Cr4FeAl6 [Immm, No. 71] by r2SCAN (remark: not the ground state) → electronic DOS in a window of about ±0.4 eV centered on the Fermi energy 0.430 states/eV per atom, electron spin polarization in an energy window around E_F -17.12 %, highest spin magnetic moment among all atomic sites 3.082 Bohr magnetons
HfZr4NbN6 [P3m1, No. 156], neutral vacant Zr site (site 2 of 4), 36-atom cell by rMS-RPBEl → electronic DOS in a window of about ±0.4 eV centered on the Fermi energy 0.299 states/eV per atom
Y2IrGa3 [P6_3/mmc, No. 194], substitutional Al on the Ga site, 1 in 18 by HISS → electronic DOS in a window of about ±0.4 eV centered on the Fermi energy 0.186 states/eV per atom
CrPd3Au2 [P2/m, No. 10] by LDA → electronic DOS in a window of about ±0.4 eV centered on the Fermi energy 0.889 states/eV per atom, highest spin magnetic moment among all atomic sites 3.067 Bohr magnetons